Calculated properties

Within r2SCAN, NbHfCN (No. 187) is found to have an E_f of -1.10 eV/atom.
AlVLi2O4 (No. 10) was studied in PBE, where its E_f equals -2.47 eV/atom.
SnNiAg2 (No. 225) was studied in PBEsol (remark: doubtful: it includes the strain energy of another functional's geometry), where its E_f equals 0.16 eV/atom.
Within revPBE, PtGeSSe (P4mm) (remark: doubtful: it includes the strain energy of another functional's geometry) is found to have an E_f of 0.04 eV/atom.